DFT results

[HSE06 + Boltzmann transport with a constant mean free path] hexagonal LaNi4B (P6/mmm, #191), cell and coordinates from the r²SCAN meta-GGA (remark: the same calculation in r2SCAN missed its lab check; so anisotropic that a polycrystal's value can lie far from the mean): weak-field ordinary Hall coefficient at 295 K with the magnetic field along the a axis = 2.77 ×10⁻¹⁰ m³/C, initial slope dρ_H/dB of the ordinary Hall resistivity at 295 K for B ∥ c (negative if electron-like) = 6.70 ×10⁻¹⁰ m³/C, direction-averaged ordinary low-field Hall coefficient RH at 295 K (negative for electrons) = 4.08 ×10⁻¹⁰ m³/C
[optB88-vdW//rev-vdW-DF2] COH* dissociation to CO* + H* at the (0001) surface of ruthenium (remark: the same calculation in rev-vdW-DF2 missed its lab check): activation energy (Ea) relative to the adsorbed reactant state = 1.05 eV
[r2SCAN+rVV10] Mg and Zr co-doped wurtzite AlN (8.33% and 8.33% of cation sites, respectively), (0001) film, equibiaxial strain +2%, one SQS realization, cell contents Al40Mg4Zr4N48: average effective coordination number of N = 3.9, average bond length lav of N = 1.933 Å
[r2SCAN ΔSCF on r2SCAN+rVV10 geometries] clean α-Al2O3(0001), C atom (in CH3Al; bonded to 3 H and Al) of reacted AlMe3 (split into CH3Al (on O) and 2 × CH3 (on Al)), surface concentration Γ = 0.73 nm⁻² (remark: not checked against measurements; other products may be lower): C 1s binding energy shift relative to C bonded to 3 H and Al in gas-phase trimethylaluminum = -1.31 eV, initial-state contribution to ΔEB(C 1s), referenced to the C site with one Al and 3 H neighbors in Al(CH3)3(g) = -0.40 eV, final-state (screening) part of the C 1s shift (relative to C bonded to 3 H and Al in gaseous AlMe3) = -0.91 eV
[r2SCAN] Al0.67Sc0.33N with dual cation substitution by Ca (2.08%) and Hf (2.08%) in the layered-hexagonal (h-BN-type) phase, layers held planar, zero pressure, one Al30Sc16HfCaN48 SQS (remark: not checked against measurements): energy relative to the wurtzite phase = 80.0 meV per formula unit
[PBEsol on rescaled r2SCAN geometries] Cu (Fm-3m), Ti-N pair (Ti on Cu's site and interstitial N), 108-site supercell, 1.83 Å apart, sharing 4 host neighbours, N beside 5 Cu (remark: not checked against measurements): binding energy (positive for attraction) = 1.411 eV
[r2SCAN] amorphous form of Ga2O3, Ga atom (bonded to 5 O; 3.00 Å from the defect) at interstitial H (charge -1; as a hydroxyl; nearest metals Ga at 2.5 Å, Ga at 2.5 Å, Ga at 2.8 Å, Ga at 3.0 Å and Ga at 3.0 Å) (remark: not checked against measurements; a learned potential made the glass; metals trap two of the electrons, and in HSE06 such forms are almost never as stable as charge +1; includes a lasting rearrangement of the glass; without the cell's charged background, about 0.2 eV higher per unit of positive charge; with the core hole its sign may differ): initial-state ΔBE(Ga 1s) vs. the Ga mean in the defect-free film = -0.73 eV, initial-state Ga 1s core-level binding energy shift relative to the same atom in the defect-free structure = -0.19 eV
[B2GP-PLYP-D3(BJ)//ωB97X-D3(BJ)] gas-phase ion-pair formation e⁻ + AlMe2(Me-amd) → AlMe2⁺ + Me-amd⁻ + e⁻, Me-amd: N,N'-dimethylacetamidinato (remark: not checked against measurements): reaction threshold energy from thermochemistry at 0 K = 9.57 eV
[CCSD(T)//ωB97X-D3(BJ)] gas-phase ion-pair formation e⁻ + MeOCH2CH2OMe → CH3OCH2CH2⁺ (rearranged) + OCH3⁻ + e⁻, parent molecule: 1,2-dimethoxyethane (remark: not checked against measurements): reaction threshold energy from thermochemistry at 0 K = 8.04 eV
[rev-vdW-DF2//r2SCAN+rVV10] pristine W(110), reaction MoOCl4 → MoOCl3* + Cl* at a full inhibitor layer of butylphosphonic acid (bound by BuPO3H2 → PC4H10O3* + ½ H2; 5.4 per nm²), less one molecule per cell,, 1.48 nm² supercell (remark: not checked against measurements; a product has no bond to the surface, and might desorb; the inhibitors move aside, over an unknown barrier; the reference layer relaxed to a lower form): energy change of reaction from isolated reactants to adsorbed products = -2.48 eV
[r2SCAN+rVV10] wurtzite Ga0.75Sc0.25N with Lu on 4.17% of the cation sites, stress-free, one quasi-random Ga34Sc12Lu2N48 cell: average Born dynamical charge of N transverse to the c axis = -2.79 e, mean Z*∥(N), parallel to c = -2.93 e
[rev-vdW-DF2//r2SCAN+rVV10] C2H6 on am-SiO2 with a surface OH concentration of 4.1×10¹⁴ cm⁻², adsorbed without dissociation, 0.69/nm² (remark: the same calculation in r2SCAN+rVV10 missed its lab check; one small patch, and a learned potential made the glass; the surface is metastable, as it has a lower form): adsorption energy, negative when adsorption is favourable = -0.34 eV